DFT results

Within r2SCAN+rVV10, a gain peak (mostly the umbrella of CH3 bonded to C) in the infrared difference spectrum (after less before, reacting groups only, field normal to the surface, 20 cm-1 line width) of the step Si-H* + Mo(NtBu)2(NMe2)2 → Si-Mo(NtBu)2(NMe2)* + HNMe2 on H-passivated Si(100)-2×1 surface made up of H–Si–Si–H dimers (cell covering 1.2 square nanometres) (remark: not checked against measurements; the product may have lower forms) is found to have an infrared intensity gained (per cell, as that of one line of the same height) of 8.8 km/mol.
Cu at an Al site of the [-111] Σ7 (321) symmetric tilt grain boundary in NiAl with the CsCl structure (solute swapped for an Al atom 2.1 Å from the plane of the boundary, one per 0.92 nm² of boundary area) was studied in r²SCAN (remark: not checked against measurements), where its segregation energy from a substitutional site in bulk NiAl (negative if bound) equals -0.37 eV.